DFT results

According to rev-vdW-DF2, the surface reaction PH(ads) → H(ads) + P(ads) on Rh(111) (remark: this method missed its lab check; the saddle is mainly another motion than the bond's breaking) has an intrinsic activation energy of the surface step, from the adsorbed reactant of 0.32 eV.

At the optB88-vdW//rev-vdW-DF2 level, the reaction Al(CH3)I* → Al(CH3)* + I* on Al-terminated γ-TiAl(110) (remark: the same calculation in rev-vdW-DF2 missed its lab check) shows an intrinsic activation energy of the surface step, from the adsorbed reactant of 0.01 eV.